First-principles data

LiTcIr2 (P-6m2, no. 187) | DFT-r2SCAN | magnetic moment 0.0 μB/atom